{"formula": "rubidium potassium lanthanum iodide (RbK₂LaI₆)", "sg": "R3, No. 146", "case": "neutral La on the K site (La_K) (site 1 of 2), 30-atom simulation cell", "xc": "r²SCAN", "average outward displacement of the defect's nearest neighbors [Å]": -0.200, "largest displacement magnitude among host-lattice atoms [Å]": 0.475}
{"formula": "NbW₂Mo₃Co₇ intermetallic", "sg": "R3m, No. 160", "case": "neutral Co vacancy (V_Co) (next to 5 Co, 4 Mo and 3 W), 52-atom simulation cell", "xc": "r²SCAN", "average outward displacement of the defect's nearest neighbors [Å]": -0.043, "largest displacement magnitude among host-lattice atoms [Å]": 0.095}